Simulation summary

[r2SCAN+rVV10] Ba₃P₂S₈ (R3̄m, #166): hole mass (in the ab plane) = 1.9 m_e, hole mass (along c) = 1.4 m_e
[r2SCAN+rVV10] Na₂CsPS₄ (I4̄2m, #121): hole mass (in the ab plane) = 2.8 m_e, hole mass (along c) = 3.0 m_e
[DFT (r2SCAN)] Li2YAtO6 (R-3): hole mass (in the ab plane) = 6.6 m_e, hole mass (along c) = 2.7 m_e
[DFT (r2SCAN)] TaCaF₇ (P2₁/m, #11): hole mass (along b) = 2.2 m_e, hole mass (at 16° from a) = 11 m_e, hole mass (at 16° from the normal to the ab plane) = 16 m_e